Compound, Symmetry, Case, Theory, Remark, Substitution energy [eV]
Al4AgAu3La2, "C222, #21", "indium-for-aluminum substitution (site 2 of 3), substitution level 1/12", BEEF-vdW, doubtful: it includes the strain energy of another functional's geometry, 0.5
Sn2In3AgS8, "R3m, #160", "tellurium-for-sulfur substitution (next to 1 Ag, 2 In and 1 Sn), substitution level 1/16", DFT (PBEsol), -, 0.7
MoSi2-type AlAu2, -, "iron-for-aluminum substitution, substitution level 1/9", DFT (PBEsol), -, 1.4
NbZr3N4, "R-3m, #166", "tantalum-for-niobium substitution, substitution level 1/4", PET-MAD-S 1.6 (machine-learned potential), -, 0.2